SevenNet-l3i5 (machine-learned potential) run on Li2SiO3 (space group Cc) finished: compression modulus = 67 GPa
DFT (PBEsol) run on NaLi2P (space group Fm-3m) finished: compression modulus = 40 GPa
DFT (PBEsol) run on TaNb2VN4 (space group Pmm2) finished: compression modulus = 340 GPa
hybrid DFT (HSE06) run on Rh2InSn (space group P4/mmm) finished: compression modulus = 172 GPa
DFT (PBEsol) run on Ta2NiPdAl2 (space group C2/m) finished: compression modulus = 202 GPa
DFT (PBEsol) run on La2InCu (space group Fm-3m) finished: compression modulus = 54 GPa
CAM-B3LYP run on NaAlAsH (space group P63mc) finished: compression modulus = 39 GPa
PET-OMAD-S (machine-learned potential) run on TiNbCu2Si4 (space group P4mm) finished: compression modulus = 143 GPa